* β-Ga2O3 [#12], interstitial H atom paired with a Zn-on-Ga substitution, charge +1, spin 1/2, on the Ga site with 4 O at a mean 1.84 Å, about C1 symmetry, nucleus: H with 1 O at 1.02 Å, part of the defect, 3.27 Å from the atom with the most spin: HSE06 hybrid DFT ¹H principal hyperfine coupling constant (smallest in magnitude) -1.53 MHz, intermediate-magnitude principal value of the ¹H hyperfine tensor -1.95 MHz, largest-magnitude principal value of the ¹H hyperfine tensor 3.47 MHz
* encounter complex in the gas-phase silyl-transfer reaction between ReCl5 and SiH2Cl2 yielding Re(SiHCl2)Cl4 and HCl, triplet state: ωB97X-V d(H–Cl) for the bond formed by the reaction 3.28 Å, H-Cl Mayer bond order (bond formed by the reaction) 0.00